First-principles data

| Crystal | Space group | Case | Theory | Result |
|---|---|---|---|---|
| NaBaHfBiO₆ | No. 216 | - | MACE-MPA-0 (machine-learned potential) | average volume per atom 15 Å^3/atom |
| ScInN₂ | No. 8 | uniaxial strain ε = -0.75% along [010] | DFT (PBE) | energy difference ΔE with respect to the unstrained lattice 0.704 meV atom⁻¹; longitudinal stress in uniaxial tension (+) or compression (−) -2.302 GPa |
| Fe2Co3Ni3 | P4mm | - | EAM (force field) | average volume per atom 11 Å^3/atom |
| α-Mg | - | biaxial ε_∥ = +1.5%, (101̄0) plane | DFT (PBE) | electronic density of states near the Fermi level (within about 0.2 eV) 0.412 states/eV per atom; energy difference ΔE with respect to the unstrained lattice 2.753 meV atom⁻¹; direction-averaged in-plane stress σ_ip (positive for tension) 0.992 GPa |